1. zinc-blende InP (F-43m, cubic), Te_{P} defect, q = +1, defect density 1×10²⁰ cm⁻³, without phonon-carrier scattering: r2SCAN + T-matrix and Boltzmann transport (remark: this method missed its lab check on dopants that give free carriers; the defect's scattering is probably a little low) mean phonon-defect scattering rate (0.5 THz) 0.052 ns⁻¹, mean phonon-defect scattering rate (1 THz) 2.1 ns⁻¹, mean phonon-defect scattering rate (1.5 THz) 71 ns⁻¹, mean phonon-defect scattering rate (2 THz) 36 ns⁻¹, mean phonon-defect scattering rate (3 THz) 18 ns⁻¹
2. 4H-SiC (P63mc, hexagonal), F_{C} defect, 4H polytype, hexagonal (h) C site, neutral, 1 unpaired electron, F relaxed off the site, 1e20 defects/cm³: r2SCAN + T-matrix and Boltzmann transport (remark: this method missed its lab check; leaves out scattering by the defect's spin or reorientation; rough, as a distortion around the defect is nearly unstable) mean phonon-defect scattering rate (2 THz) 0.98 ns⁻¹, mean phonon-defect scattering rate (3 THz) 11 ns⁻¹, mean phonon-defect scattering rate (4 THz) 220 ns⁻¹, mean phonon-defect scattering rate (6 THz) 140 ns⁻¹, mean phonon-defect scattering rate (8 THz) 150 ns⁻¹, mean phonon-defect scattering rate (12 THz) 110 ns⁻¹
3. cubic BAs (F-43m), vacancy on B's site, charge -3, no free-carrier scattering, 1e20 defects/cm³: PBEsol (partly with r2SCAN force constants) + T-matrix and Boltzmann transport (remark: the same calculation in r2SCAN missed its lab check on dopants that give free carriers; from a small supercell, whose images affect the defect strongly; a lower structure may have been missed; this charge state may not be the stable one) mean phonon-defect scattering rate (1.5 THz) 0.86 ns⁻¹, mean phonon-defect scattering rate (2 THz) 3.0 ns⁻¹, mean phonon-defect scattering rate (3 THz) 25 ns⁻¹, mean phonon-defect scattering rate (4 THz) 150 ns⁻¹, mean phonon-defect scattering rate (6 THz) 83 ns⁻¹, mean phonon-defect scattering rate (8 THz) 70 ns⁻¹
4. β-Si3N4 (P63/m, hexagonal), Er_{Si} defect, q = -1, defect density 1×10²⁰ cm⁻³, without phonon-carrier scattering: HSE06 (partly with r2SCAN force constants) + T-matrix and Boltzmann transport (remark: the same calculation in r2SCAN missed its lab check on dopants that give free carriers; the defect's scattering is probably a little low; this method makes the pure crystal's conductivity far too high) mean phonon-defect scattering rate (2 THz) 56 ns⁻¹, mean phonon-defect scattering rate (3 THz) 560 ns⁻¹, mean phonon-defect scattering rate (4 THz) 230 ns⁻¹, mean phonon-defect scattering rate (6 THz) 180 ns⁻¹, mean phonon-defect scattering rate (8 THz) 190 ns⁻¹, mean phonon-defect scattering rate (12 THz) 160 ns⁻¹
5. zinc-blende Ge0.5Si0.5 (F-43m, cubic), Li_{i} defect, modeled as ordered, q = +1 defects at 1E20/cm³, no phonon scattering by electrons or holes: PBEsol (partly with r2SCAN force constants) + T-matrix and Boltzmann transport (remark: the same calculation in r2SCAN missed its lab check on dopants that give free carriers; the real, disordered material conducts heat much less well) mean phonon-defect scattering rate (0.5 THz) 0.0012 ns⁻¹, mean phonon-defect scattering rate (1 THz) 0.022 ns⁻¹, mean phonon-defect scattering rate (1.5 THz) 0.15 ns⁻¹, mean phonon-defect scattering rate (2 THz) 1.1 ns⁻¹, mean phonon-defect scattering rate (3 THz) 26 ns⁻¹, mean phonon-defect scattering rate (4 THz) 28 ns⁻¹
6. beta-Ga2O3 (C2/m, monoclinic), Hf_{Ga} defect, octahedral Ga site, +1 charge state, free-carrier scattering neglected, defect concentration 1×10²⁰ cm⁻³: HSE06 (partly with r2SCAN force constants) + T-matrix and Boltzmann transport (remark: the same calculation in r2SCAN missed its lab check on dopants that give free carriers; the defect's scattering is probably a little low) mean phonon-defect scattering rate (1.5 THz) 2.8 ns⁻¹, mean phonon-defect scattering rate (2 THz) 22 ns⁻¹, mean phonon-defect scattering rate (3 THz) 98 ns⁻¹, mean phonon-defect scattering rate (4 THz) 80 ns⁻¹, mean phonon-defect scattering rate (6 THz) 45 ns⁻¹
7. diamond (C), Au_{C} defect, 1×10^20 uncharged defects per cm³, each with 3 unpaired electrons: r2SCAN + T-matrix and Boltzmann transport (remark: this method missed its lab check; leaves out scattering by the defect's spin or reorientation) mean phonon-defect scattering rate (4 THz) 260 ns⁻¹, mean phonon-defect scattering rate (6 THz) 110 ns⁻¹, mean phonon-defect scattering rate (8 THz) 44 ns⁻¹, mean phonon-defect scattering rate (12 THz) 46 ns⁻¹, mean phonon-defect scattering rate (16 THz) 97 ns⁻¹, mean phonon-defect scattering rate (24 THz) 110 ns⁻¹
8. zinc oxide ZnO, B-for-Zn substitution, q = +1, n_def = 1 × 10²⁰ cm⁻³, no scattering by free carriers: r2SCAN + T-matrix and Boltzmann transport (remark: this method missed its lab check on dopants that give free carriers; the defect's scattering is probably a little low; the longest shear waves are probably too slow) mean phonon-defect scattering rate (0.5 THz) 0.070 ns⁻¹, mean phonon-defect scattering rate (1 THz) 0.76 ns⁻¹
9. sapphire (Al2O3), In_{Al} defect, 1×10²⁰ cm⁻³ defects in the -2 charge state, In displaced from the lattice site on relaxation, without phonon–carrier scattering: PBEsol (partly with r2SCAN force constants) + T-matrix and Boltzmann transport (remark: the same calculation in r2SCAN missed its lab check on dopants that give free carriers; the defect's scattering is probably a little low) mean phonon-defect scattering rate (2 THz) 4.1 ns⁻¹, mean phonon-defect scattering rate (3 THz) 220 ns⁻¹, mean phonon-defect scattering rate (4 THz) 350 ns⁻¹, mean phonon-defect scattering rate (6 THz) 180 ns⁻¹, mean phonon-defect scattering rate (8 THz) 210 ns⁻¹, mean phonon-defect scattering rate (12 THz) 270 ns⁻¹
10. zinc-blende AlAs, Zr_{Al} defect, q = +1, defect density 1×10²⁰ cm⁻³, without phonon-carrier scattering: PBEsol (partly with r2SCAN force constants) + T-matrix and Boltzmann transport (remark: the same calculation in r2SCAN missed its lab check on dopants that give free carriers; the defect's scattering is probably a little low) mean phonon-defect scattering rate (0.5 THz) 0.094 ns⁻¹, mean phonon-defect scattering rate (1 THz) 2.1 ns⁻¹, mean phonon-defect scattering rate (1.5 THz) 37 ns⁻¹, mean phonon-defect scattering rate (2 THz) 140 ns⁻¹, mean phonon-defect scattering rate (3 THz) 67 ns⁻¹, mean phonon-defect scattering rate (4 THz) 52 ns⁻¹
11. cubic In2O3, In vacancy, S6 site of the In sublattice, net charge -3, 1x10^20 defects per cm^3, ignoring scattering by free electrons and holes: PBEsol (partly with r2SCAN force constants) + T-matrix and Boltzmann transport (remark: the same calculation in r2SCAN missed its lab check on dopants that give free carriers; the defect's scattering is probably a little low; a lower structure may have been missed; this charge state may not be the stable one) mean phonon-defect scattering rate (0.5 THz) 0.29 ns⁻¹, mean phonon-defect scattering rate (1 THz) 5.0 ns⁻¹, mean phonon-defect scattering rate (1.5 THz) 28 ns⁻¹, mean phonon-defect scattering rate (2 THz) 64 ns⁻¹, mean phonon-defect scattering rate (3 THz) 100 ns⁻¹, mean phonon-defect scattering rate (4 THz) 100 ns⁻¹
12. wurtzite AlN (P63mc), Li on Al's site, charge -2, no free-carrier scattering, 1e20 defects/cm³: PBEsol (partly with r2SCAN force constants) + T-matrix and Boltzmann transport (remark: the same calculation in r2SCAN missed its lab check on dopants that give free carriers; the defect's scattering is probably a little low) mean phonon-defect scattering rate (2 THz) 0.39 ns⁻¹, mean phonon-defect scattering rate (3 THz) 2.0 ns⁻¹, mean phonon-defect scattering rate (4 THz) 6.0 ns⁻¹, mean phonon-defect scattering rate (6 THz) 35 ns⁻¹, mean phonon-defect scattering rate (8 THz) 72 ns⁻¹, mean phonon-defect scattering rate (12 THz) 68 ns⁻¹
13. ZB GaAs, Cl_{As} defect, neutral charge state, relaxed off-site Cl, defect density 1e20 cm^-3: PBEsol (partly with r2SCAN force constants) + T-matrix and Boltzmann transport (remark: the same calculation in r2SCAN missed its lab check; rough, as an atom is too loosely held to be harmonic) mean phonon-defect scattering rate (0.5 THz) 0.91 ns⁻¹, mean phonon-defect scattering rate (1 THz) 72 ns⁻¹, mean phonon-defect scattering rate (1.5 THz) 130 ns⁻¹, mean phonon-defect scattering rate (2 THz) 83 ns⁻¹, mean phonon-defect scattering rate (3 THz) 71 ns⁻¹, mean phonon-defect scattering rate (4 THz) 160 ns⁻¹
14. zinc-blende GaP (F-43m, cubic), Ge_{P} defect, q = -1, defect density 1×10²⁰ cm⁻³, without phonon-carrier scattering: PBEsol (partly with r2SCAN force constants) + T-matrix and Boltzmann transport (remark: the same calculation in r2SCAN missed its lab check on dopants that give free carriers; the defect's scattering is probably a little low) mean phonon-defect scattering rate (0.5 THz) 0.0059 ns⁻¹, mean phonon-defect scattering rate (1 THz) 0.12 ns⁻¹, mean phonon-defect scattering rate (1.5 THz) 1.1 ns⁻¹, mean phonon-defect scattering rate (2 THz) 16 ns⁻¹, mean phonon-defect scattering rate (3 THz) 44 ns⁻¹
15. diamond cubic Si (Fd-3m, cubic), Br_{Si} defect, q = +1, defect density 1×10²⁰ cm⁻³, without phonon-carrier scattering: PBEsol (partly with r2SCAN force constants) + T-matrix and Boltzmann transport (remark: the same calculation in r2SCAN missed its lab check on dopants that give free carriers; rough, as its electronic state depends on the k-points) mean phonon-defect scattering rate (1 THz) 0.80 ns⁻¹, mean phonon-defect scattering rate (1.5 THz) 7.0 ns⁻¹, mean phonon-defect scattering rate (2 THz) 310 ns⁻¹, mean phonon-defect scattering rate (3 THz) 140 ns⁻¹, mean phonon-defect scattering rate (4 THz) 150 ns⁻¹, mean phonon-defect scattering rate (6 THz) 120 ns⁻¹
16. baddeleyite-type HfO2, C_{O} defect, threefold-coordinated O site, charge state +4, C relaxed off-site into an interstitial–vacancy-like configuration, free-carrier scattering neglected, defect concentration 1×10²⁰ cm⁻³: r2SCAN + T-matrix and Boltzmann transport (remark: this method missed its lab check on dopants that give free carriers; the defect's scattering is probably a little low; the host's anharmonic force constants fit less well than usual) mean phonon-defect scattering rate (1.5 THz) 16 ns⁻¹, mean phonon-defect scattering rate (2 THz) 57 ns⁻¹, mean phonon-defect scattering rate (3 THz) 110 ns⁻¹, mean phonon-defect scattering rate (4 THz) 130 ns⁻¹, mean phonon-defect scattering rate (6 THz) 160 ns⁻¹, mean phonon-defect scattering rate (8 THz) 180 ns⁻¹
17. B1 MgO, H_{i} defect, q = +1, defect density 1×10²⁰ cm⁻³, without phonon-carrier scattering: HSE06 (partly with r2SCAN force constants) + T-matrix and Boltzmann transport (remark: the same calculation in r2SCAN missed its lab check on dopants that give free carriers; the defect's scattering is probably a little low) mean phonon-defect scattering rate (2 THz) 1.5 ns⁻¹, mean phonon-defect scattering rate (3 THz) 9.2 ns⁻¹, mean phonon-defect scattering rate (4 THz) 35 ns⁻¹, mean phonon-defect scattering rate (6 THz) 120 ns⁻¹, mean phonon-defect scattering rate (8 THz) 90 ns⁻¹, mean phonon-defect scattering rate (12 THz) 120 ns⁻¹
18. c-BN, P_{B} defect, q = +2, defect density 1×10²⁰ cm⁻³, without phonon-carrier scattering: HSE06 (partly with r2SCAN force constants) + T-matrix and Boltzmann transport (remark: the same calculation in r2SCAN missed its lab check on dopants that give free carriers; the defect's scattering is probably a little low) mean phonon-defect scattering rate (3 THz) 0.068 ns⁻¹, mean phonon-defect scattering rate (4 THz) 0.23 ns⁻¹, mean phonon-defect scattering rate (6 THz) 1.5 ns⁻¹, mean phonon-defect scattering rate (8 THz) 6.4 ns⁻¹, mean phonon-defect scattering rate (12 THz) 96 ns⁻¹, mean phonon-defect scattering rate (16 THz) 91 ns⁻¹
19. diamond-cubic Ge, Mo_{Ge} defect, 1×10^20 uncharged defects per cm³, each with 2 unpaired electrons: r2SCAN + T-matrix and Boltzmann transport (remark: this method missed its lab check; leaves out scattering by the defect's spin or reorientation) mean phonon-defect scattering rate (0.5 THz) 0.040 ns⁻¹, mean phonon-defect scattering rate (1 THz) 0.74 ns⁻¹, mean phonon-defect scattering rate (1.5 THz) 5.9 ns⁻¹, mean phonon-defect scattering rate (2 THz) 83 ns⁻¹, mean phonon-defect scattering rate (3 THz) 60 ns⁻¹, mean phonon-defect scattering rate (4 THz) 9.8 ns⁻¹
20. hexagonal GaN, Gd_{Ga} defect, charge state 0, 1×10²⁰ defects per cm³: PBEsol (partly with r2SCAN force constants) + T-matrix and Boltzmann transport (remark: the same calculation in r2SCAN missed its lab check; from a small supercell, whose images affect the defect strongly) mean phonon-defect scattering rate (1 THz) 0.36 ns⁻¹, mean phonon-defect scattering rate (1.5 THz) 2.9 ns⁻¹, mean phonon-defect scattering rate (2 THz) 24 ns⁻¹, mean phonon-defect scattering rate (3 THz) 180 ns⁻¹, mean phonon-defect scattering rate (4 THz) 55 ns⁻¹, mean phonon-defect scattering rate (6 THz) 37 ns⁻¹
21. rutile SnO2 (P42/mnm, tetragonal), Na_{Sn} defect, q = -3, defect density 1×10²⁰ cm⁻³, without phonon-carrier scattering: PBEsol (partly with r2SCAN force constants) + T-matrix and Boltzmann transport (remark: the same calculation in r2SCAN missed its lab check on dopants that give free carriers; the defect's scattering is probably a little low; the change in the bonds probably reaches beyond the atoms calculated) mean phonon-defect scattering rate (1.5 THz) 2.1 ns⁻¹, mean phonon-defect scattering rate (2 THz) 7.1 ns⁻¹, mean phonon-defect scattering rate (3 THz) 78 ns⁻¹, mean phonon-defect scattering rate (4 THz) 130 ns⁻¹, mean phonon-defect scattering rate (6 THz) 150 ns⁻¹, mean phonon-defect scattering rate (8 THz) 110 ns⁻¹
22. ZnInGaO4 (zinc indium gallium oxide) (R3m, rhombohedral), Sb_{Ga} defect, modeled as ordered, q = +2 defects at 1E20/cm³, no phonon scattering by electrons or holes: HSE06 (partly with r2SCAN force constants) + T-matrix and Boltzmann transport (remark: the same calculation in r2SCAN missed its lab check on dopants that give free carriers; the defect's scattering is probably a little low; the real, disordered material conducts heat much less well) mean phonon-defect scattering rate (0.5 THz) 0.012 ns⁻¹, mean phonon-defect scattering rate (1 THz) 0.18 ns⁻¹, mean phonon-defect scattering rate (1.5 THz) 0.98 ns⁻¹, mean phonon-defect scattering rate (2 THz) 3.3 ns⁻¹, mean phonon-defect scattering rate (3 THz) 31 ns⁻¹, mean phonon-defect scattering rate (4 THz) 48 ns⁻¹
23. zinc-blende InAs (F-43m), Se on As's site, charge +1, no free-carrier scattering, 1e20 defects/cm³: HSE06 (partly with r2SCAN force constants) + T-matrix and Boltzmann transport (remark: the same calculation in r2SCAN missed its lab check on dopants that give free carriers; the defect's scattering is probably a little low) mean phonon-defect scattering rate (0.5 THz) 0.0063 ns⁻¹, mean phonon-defect scattering rate (1 THz) 0.34 ns⁻¹, mean phonon-defect scattering rate (1.5 THz) 6.4 ns⁻¹, mean phonon-defect scattering rate (2 THz) 7.5 ns⁻¹